DFT results

Crystal	Space group	Case	Theory	Remark	Result
reaction [Ti(OH)4(H2O)2] + NH2OH ⇌ [Ti(NH2O)(OH)3(H2O)] + 2 H2O in aqueous solution	-	ligand, in any protonation state: hydroxylamine	r²SCAN-D4/SMD//B3LYP-D4 with 12 explicit outer waters	not checked against measurements, and ωB97M-V/SMD's mean absolute error on binding constants is 1.8 log units	log10 of the equilibrium constant at 25 °C 6.1
bare W(110)	-	ZrCl4 adsorbed on a full inhibitor layer of (dimethylamino)trimethylsilane (bound by SiMe3(NMe2) → SiC5H14N* + ½ H2; 2.0 per nm²), 1.48 nm² cell	transition-state theory on optB88-vdW//r²SCAN+rVV10	not checked against measurements; the inhibitors move aside, over an unknown barrier; with estimated vibrations	Arrhenius activation energy of molecular desorption (250 °C) 1.43 eV; log10 of the rate constant of molecular desorption in s⁻¹ (150 °C) 0.6; log10 of the rate constant of molecular desorption in s⁻¹ (250 °C) 3.9; log10 of the rate constant of molecular desorption in s⁻¹ (350 °C) 6.1
polar orthorhombic (Pca21) ZrO2	-	(001) film at -1% biaxial strain	LDA	not checked against measurements	mean static permittivity (at fixed strain) 23.8; static permittivity normal to the film (at fixed strain) 25.1; mean optical permittivity 5.50; static permittivity along the long axis a (at fixed strain) 20.6; static permittivity along b (at fixed strain) 25.6; static permittivity along the polar axis c (at fixed strain) 25.1
(101)-oriented α-cristobalite SiO2 with a single-silanol surface concentration of 4.9 × 10¹⁴ cm⁻²	-	C atom (in C3H7Cl2Si; bonded to 2 H, C and Si) of the adsorbed product of the step O-H* + Si(nPr)Cl3 → O-Si(nPr)Cl2* + HCl, at a coverage of 0.61/nm²	HSE06 ΔSCF on r²SCAN+rVV10 geometries	its lab check passed, but had no case like this; the product may have lower forms	core-level C 1s binding energy (from the vacuum level of the adsorbate-free surface, calibrated to one measured line) 290.24 eV
a-Al2O3 slab with 7.2 surface OH per nm²	-	reaction PhSH → SPh* + H* (by S-H scission; PhSH = benzenethiol), in-plane cell area 1.11 nm²	optB88-vdW//r²SCAN+rVV10	r2SCAN+rVV10 missed its lab check on barriers; one patch of a glass that a learned potential made; the slab has a lower form	activation barrier (from the adsorbed state) 0.78 eV; transition-state energy (relative to the separated reactants) -0.41 eV
gaseous CrO2F2	-	name: difluorodioxochromium	ωB97X-D3(BJ)	-	Cr-O distance (center to ligand) 1.530 Å; Cr-F distance (center to ligand) 1.706 Å; F-Cr-F angle 110 degrees; F-Cr-O angle 110 degrees; O-Cr-O angle 108 degrees
rearranged form of bare β-Ga2O3(010), after replacing 2.9 O per nm² by S	-	1.37 nm² slab cell	rev-vdW-DF2//r²SCAN+rVV10	-	shift of the vacuum level from the unmodified surface (against the potential deep in the slab) 0.08 eV
polar orthorhombic (Pca21) ZrO2 with uncompensated vacancies on 6.25% of the O sites	-	stress-free, Zr32O60 cell	r²SCAN	not checked against measurements	mean static permittivity (at fixed strain) 25.8; mean optical permittivity 6.00; static permittivity along the long axis a (at fixed strain) 22.6; static permittivity along b (at fixed strain) 27.2; static permittivity along the polar axis c (at fixed strain) 27.4
polar orthorhombic Pca2₁ HfO2 with a proton bound to O at the 180° domain wall on (100)	-	no sign change of the tetragonal X_2⁻ mode, polar layers in register, net charge +1, defect at fractional position (0.25, 0.75, 0.25) of the nonpolar parent, O site with CN = 3, wall area 51 Å² per defect	r²SCAN+rVV10	not checked against measurements; the fixed cell favours places midway through a step; uncorrected for its images' field, which can attract the wall	binding energy to the wall (positive if they attract) 0.007 eV
amorphous Ga-Zn-O with Ga:Zn = 2:1	-	Ga atom (neighbours O at 1.86, 1.89 and 1.91 Å; nearest metal Zn at 2.80 Å; 2.72 Å from the defect) with the most spin in its sphere at an O vacancy holding one H (charge 0; as H on metal; the missing O was bonded to 2 Ga and 1 Zn; nearest metals Zn at 1.9 Å, Ga at 2.0 Å, Ga at 2.5 Å, Ga at 2.7 Å and Ga at 3.2 Å)	LAK on r²SCAN geometries	not checked against measurements; a learned potential made the glass; the isotropic part lacks core polarization; this form is never the stable one in HSE06	isotropic ⁶⁹Ga hyperfine coupling 3411 MHz; principal ⁶⁹Ga hyperfine value (smallest in size) 3333 MHz; principal ⁶⁹Ga hyperfine value (middle in size) 3335 MHz; principal ⁶⁹Ga hyperfine value (largest in size) 3564 MHz
SiH2Cl2 adsorbed on Si-terminated ZrSi2(021) (axes c < a < b)	-	-	rev-vdW-DF2	-	shortest bond from adsorbate Si to surface Zr 3.31 Å; shortest bond from adsorbate H to surface Zr 2.12 Å; longest Cl-Si bond length within the adsorbate 2.06 Å; longest Si-H bond length within the adsorbate 1.52 Å
dissociation of Mo(C6H6)(NH3)* into Mo(NH3)* and C6H6* on Mo/N-terminated β-Mo2N(001)	-	-	harmonic transition-state theory on RPBE//rev-vdW-DF2	-	log10 of the backward rate constant in s⁻¹ (300 °C, per site at unit coverages) 2.3
an isolated pair of neutral Re and Hg atoms	-	lowest electronic state found, relative to the separate atoms	scalar-relativistic PBE0	not checked against measurements	interaction energy (1 Å apart) 333.6 eV; interaction energy (1.1 Å apart) 210.4 eV
gas-phase reaction SnBr4 + NH3 → SnBr3(NH2) + HBr	-	-	ωB97M(2)//PBE0-D3(BJ)	not checked against measurements	reaction enthalpy at 298 K 86.1 kJ/mol
gas-phase reaction Ti(C5Me5)(OiPr)3 → Ti(C5Me5)(OH)(OiPr)2 + propene	-	-	r²SCAN-D4//PBE0-D3(BJ)	not checked against measurements	reaction enthalpy at 298 K 78.3 kJ/mol
low-density a-InGaZnO4 (ρ = 4.75 g/cm³)	-	Ga atom (with a share of the trapped electrons; neighbours O at 1.83, 1.88 and 1.88 Å; nearest metal In at 2.74 Å; 6.31 Å from the defect) at interstitial H (charge -1; as a hydroxyl; nearest metals In at 2.7 Å, In at 2.8 Å, In at 2.8 Å, Ga at 2.8 Å and Ga at 2.9 Å)	HSE06 ΔSCF on r²SCAN geometries	not checked against measurements; a learned potential made the glass; it may ionize in a larger cell; metals trap two of the electrons, and in HSE06 such forms are almost never as stable as charge +1; includes a lasting rearrangement of the glass; without the cell's charged background, about 0.2 eV higher per unit of positive charge	core-level Ga 2p binding-energy shift (relative to its element's mean in the defect-free film) -0.67 eV
aqueous [Fe(NH3)2(H2O)4]²⁺	-	octahedral, quintet	B3LYP-D4/C-PCM with no outer waters	-	highest harmonic wavenumber 3834 cm-1
gaseous Ru(CO)2(PH3)	-	name: dicarbonyl(phosphine)ruthenium	binary-encounter-Bethe (BEB) theory on Hartree-Fock orbitals with an ωB97M-V threshold	not checked against measurements; Hartree-Fock's electronic state may differ from DFT's	peak total electron-impact ionization cross section 16.2 Å²; electron energy at the peak of the ionization cross section 78 eV
amorphous Si3N4 with 4.3 NH2 and 4.3 NH per nm²	-	reaction N-H* + Mo(NtBu)2(NMe2)2 → N-Mo(NtBu)2(NMe2)* + HNMe2 (Mo(NtBu)2(NMe2)2 = bis(tert-butylimido)bis(dimethylamido)molybdenum) at a full inhibitor layer of acetic acid (bound by AcOH + NH2* → C2H3O2* + NH3; 4.3 per nm²), 1.16 nm² cell	optB88-vdW//r²SCAN+rVV10	not checked against measurements; its edge-sharing tetrahedra may be unusually reactive; one patch of a glass that a learned potential made; the slab has a lower form	reaction energy (from the separated reactants to the adsorbed products) 0.74 eV; reaction energy (from the separated reactants to the separated products) 0.10 eV
C on O's site near the interface of amorphous SiO2 on amorphous InGaZnO4 (model 2)	-	6.6 Å into the amorphous InGaZnO4 from interface 1	TASK	one site in one model; a metastable level in HSE06; the glass itself may hold the carrier; includes a wider rearrangement of the stack; an unsure charge correction; the same calculation in HSE06 missed its lab check	transition level above valence band of amorphous InGaZnO4 (+3/+2) 0.89 eV
clean Pt(111) surface	-	one impact of a neutral 6.8 eV Xe atom, approach at 45° from perpendicular, extrapolated incoming path passing two first-layer Pt atoms at 1.17 and 1.94 Å, target temperature 0 K, depth increasing inward from the highest host atom	r²SCAN molecular dynamics	one trajectory, not a mean	gain in potential energy (at 119.8 fs) 3.05 eV; gain in potential energy (at 143.7 fs) 1.85 eV; gain in potential energy (at 201.3 fs) 1.74 eV; gain in potential energy (at 256.4 fs) 1.77 eV; gain in potential energy (at 284.1 fs) 1.69 eV; gain in potential energy (at 339.7 fs) 1.13 eV
bare Cu(111) surface	-	ordered monolayer of the carboxylic acid C12H22O2 (R-COOH → RCOO* + ½ H2, R = undec-10-enyl), 1-molecule cell, 4.55 molecules/nm²	BEEF-vdW on rev-vdW-DF2 geometries	this kind of calculation missed its lab check; such changes were mostly too negative	change in work function on coating -0.53 eV
clean monoclinic HfO2(-111)	-	ordered monolayer of the carboxylic acid C12H24O2 (R-COOH → RCOO* + H*, R = undecyl, H* on a surface anion), 1-molecule cell, 2.29 molecules/nm²	r²SCAN+rVV10 on rev-vdW-DF2 geometries	this kind of calculation missed its lab check; such changes were mostly too negative	change in work function on coating (the step in the vacuum level, with no band bending) -1.46 eV
free-standing (201) slab of antipolar orthorhombic (Pbca) Hf0.5Zr0.5O2 with 5 cation layers	-	indices based on a 10.0 × 5.2 × 5.1 Å unit cell, layered Hf/Zr ordering, bare surfaces	r²SCAN+rVV10	not checked against measurements; it may have no barrier to the lower form; only metastable	polar displacement of the cations relative to the anions in the film's middle (in-plane magnitude) 0.070 Å; polar displacement of the cations relative to the anions in the film's middle (out-of-plane magnitude) 0.012 Å
(Ga, Mo) co-doped anatase TiO2 (2 Ga_Ti + 1 Mo_Ti in 16 f.u.)	-	lowest-energy configuration found, relaxed to zero stress, space group P-4m2, parent anatase axes with a ≤ b	r²SCAN+rVV10	not checked against measurements	lattice constant a 3.769 Å; lattice constant b 3.769 Å; lattice constant c 9.612 Å; volume per formula unit 34.14 Å³
Si	-	Y in an interstitial position, ground-state structure at each charge state q	r²SCAN	the spin is unsure	relaxation volume (charge +1, Fermi level at the valence band top) 23.7 Å³; relaxation volume (charge +1, Fermi level at the conduction band bottom) 20.9 Å³; slope of the formation energy with tensile biaxial strain in the (001) plane (charge +1, Fermi level at the valence band top) -182 meV/%; slope of the formation energy with tensile strain under uniaxial stress along [110] (charge +1, Fermi level at the valence band top, minimum over orientations) -94 meV/%; slope of the formation energy with tensile strain under uniaxial stress along [110] (charge +1, Fermi level at the valence band top, maximum over orientations) -76 meV/%
Mn substituting for Al at the Σ3 (111)[1-10] symmetric tilt grain boundary in CsCl-type NiAl	-	number of solute atoms per unit GB area = 7.04 nm⁻²	GGA-PBEsol	-	magnetic moment of the Mn solute 3.40 μB
non-crystalline In–Ga–Zn oxide with [In]:[Ga]:[Zn] = 2:1:1	-	In atom (neighbours O at 2.05, 2.13, 2.19, 2.24 and 2.36 Å; H at 1.91 Å; nearest metal Ga at 3.06 Å; 1.91 Å from the defect) at an O vacancy holding two H (charge 0; as two H on metals; the missing O was bonded to 3 In and 1 Zn; nearest metals In at 2.0 Å, In at 2.2 Å, In at 2.3 Å, Zn at 3.1 Å and Ga at 3.6 Å)	LAK ΔSCF on r²SCAN geometries	not checked against measurements; a learned potential made the glass	core-level In 3d binding-energy shift (relative to its element's mean in the defect-free film) 0.21 eV
gas-phase ligand exchange MoH2Cp2 + SiH2I2 → MoHCp2I + SiH3I	-	-	ωB97X-D3(BJ)	-	Mo-I distance (new bond in the first product) 2.78 Å; Mo-I Mayer bond order (new bond in the first product) 0.86; Hirshfeld charge on the Mo in the first product 0.39 e; Si-H distance (new bond in the second product) 1.48 Å; Si-H Mayer bond order (new bond in the second product) 0.95; Hirshfeld charge on the Si in the second product 0.28 e
bare Mo(110)	-	C atom (in CH3Ga; bonded to 3 H and Ga) of reacted GaMe3 (split into CH3Ga (on Mo) and 2 × CH3 (on Mo)), coverage 0.89 per nm²	r²SCAN ΔSCF on r²SCAN+rVV10 geometries	its lab check passed, but had no case like this; other products may be lower	core-level C 1s binding energy (from the Fermi level, calibrated to one measured line) 283.59 eV
cubic C	Fd-3m	Fe in an interstitial position, neutral defect with 2 unpaired electrons	HSE06 (partly with r²SCAN force constants) + T-matrix and Boltzmann transport	the same calculation in r2SCAN missed its lab check; leaves out scattering by the defect's spin or reorientation; rough, as it's largely extrapolated to long waves; from a small supercell, whose images affect the defect strongly	lattice thermal conductivity at 300 K (1e21 defects/cm³) 129 W/(m K)
t-PbTiO3(001) (space group P4mm) between TiN(001) electrodes in short circuit	-	16 cation planes thick, ending in TiO2 below and PbO above, rock-salt TiN strained to fit the film, abrupt single-domain model, polarized toward the top interface	TASK on r²SCAN+rVV10 geometries	not checked against measurements; the electrode is strained by up to 8.1%; sensitive to the k-mesh; carriers spilled into the film in r2SCAN+rVV10, so barriers and fields reflect a pinned band edge, not the interface	out-of-plane electric field in the film (negative if it opposes the polarization) -0.5 MV/cm